Computed values

We ran DFT-HSE06 on a near-interface O vacancy with added NH, for a-HfO2 on a-In3GaZn2O8 (0.5 Å deep in a-In3GaZn2O8, measured from interface 1) (remark: one site in one model; the passivant doesn't stay bonded at the defect; not checked against measurements) and found that its E_bind (>0 = bound) relative to free NH•, charge +1 before and after is 3.78 eV.
We ran DFT-r2SCAN on ZrO2 (zirconia) (space group P42/nmc) (tetragonal structure, in shear on (010) along [001], other stresses relaxed) and found that its ΔV/V0 at shear strain γ = 5.7% is 0.6 %, its ΔV/V0 at shear strain γ = 6.1% is 0.7 % and its ΔV/V0 at shear strain γ = 7% is 1.0 %.
When BaAl2Ge2 (space group I4/mmm) (after r2SCAN structural relaxation) is calculated with r2SCAN with spin–orbit coupling, the product of bulk resistivity and electron mean free path for current along a, with constant mean free path is 56.2 ×10⁻¹⁶ Ω m², the resistivity–mean free path product for transport along c, constant-λ approximation is 58.8 ×10⁻¹⁶ Ω m² and the ρ·λ (constant-MFP model, with ρ taken as 3/Tr σ) is 57.1 ×10⁻¹⁶ Ω m².
When the reaction Si-CH3 + HCl → Si-Cl + CH4 of one molecule with one Si-CH3 bond in organosilicate glass (SiCOH) with one methyl group to each Si (modelled as Si22C22O33H66) (at one 1.84 Å bond picked as typical, with the attacked Si bonded to 3 O and 1 C, and the leaving C to 3 H and 1 Si at angles of 110°, 111° and 112° to the bond) is calculated with PBE0-D3(BJ) on r2SCAN+rVV10 geometries (remark: the glass is a bond-switching model), the theoretical supercell bandgap at the Γ point prior to insertion of the molecule is 7.65 eV, the theoretical HOMO–LUMO gap of the reactant-complex cell at Γ is 7.71 eV, the theoretical gamma-point energy gap of the simulation cell at the TS geometry is 6.28 eV and the theoretical Γ-point band gap of the product supercell is 7.63 eV.